DFT results

* CdBe2Se3 (Fdd2), holes: HSE06 with spin–orbit coupling highest power factor over relaxation time (300 K) 6.4 ×10¹⁰ W/(m K² s), highest power factor over relaxation time (600 K) 17 ×10¹⁰ W/(m K² s), highest power factor over relaxation time (900 K) 26 ×10¹⁰ W/(m K² s)
* Ag₂GeSe₂S (Cmc2₁), holes: HSE06 with spin–orbit coupling highest power factor over relaxation time (300 K) 5.2 ×10¹⁰ W/(m K² s), highest power factor over relaxation time (600 K) 20 ×10¹⁰ W/(m K² s), highest power factor over relaxation time (900 K) 36 ×10¹⁰ W/(m K² s)
* SrNbVO6 (P3), electrons: HSE06 with spin–orbit coupling (remark: The electrons are so heavy that they may hop rather than move in bands, which the calculation assumes) highest power factor over relaxation time (300 K) 14 ×10¹⁰ W/(m K² s), highest power factor over relaxation time (600 K) 12 ×10¹⁰ W/(m K² s), highest power factor over relaxation time (900 K) 9.9 ×10¹⁰ W/(m K² s)
* Yb₄As₂O (I4/mmm), free carriers (electrons): r²SCAN with spin–orbit coupling (remark: The undoped crystal's own electrons and holes change the coefficient by 10 μV/K or more up to 10²⁰ per cm³ at 300 K, up to 10²¹ at 600 K and up to 10²¹ at 900 K, and the second set's often at heavier doping and lower temperature too. Those values hang on the overlap, and on giving electrons and holes the same relaxation time. r2SCAN can close a real gap) highest power factor over relaxation time (300 K) 19 ×10¹⁰ W/(m K² s), highest power factor over relaxation time (600 K) 51 ×10¹⁰ W/(m K² s), highest power factor over relaxation time (900 K) 72 ×10¹⁰ W/(m K² s)